First-principles data

## the reaction SiH2I2* → SiH2I* + I* on Si-terminated IrSi(011) (axes b < a < c) precovered with 8.9 Cl per nm², 1.57 nm² cell
optB88-vdW//rev-vdW-DF2 results
remark: the same calculation in rev-vdW-DF2 missed its lab check on clean surfaces' barriers; DFT didn't follow the whole path; it binds differently on the clean surface; the clean surface's value is doubtful
ETS(covered) − ETS(clean), both relative to the gas phase: 0.97 eV

## amorphous In-Ga-Zn-O (In:Ga:Zn = 2:1:3), Zn atom (bonded to 3 O; to 5 O without the defect; 2.33 Å from the defect) at an O vacancy holding two H (charge +2; as one H on metal and a hydroxyl; the missing O was bonded to 1 Ga and 3 Zn; nearest metals Zn at 1.9 Å, Zn at 2.0 Å, Zn at 2.3 Å, Ga at 3.1 Å and Zn at 3.4 Å)
DFT-r2SCAN results
remark: not checked against measurements; a learned potential made the glass; without the cell's charged background, about 0.2 eV higher per unit of positive charge; with the core hole its sign may differ
Zn 1s XPS binding energy shift (initial-state approximation) referenced to the mean of all Zn sites in the defect-free film: 0.57 eV
initial-state contribution to the Zn 1s binding energy shift, referenced to the same atom with no defect present: 0.81 eV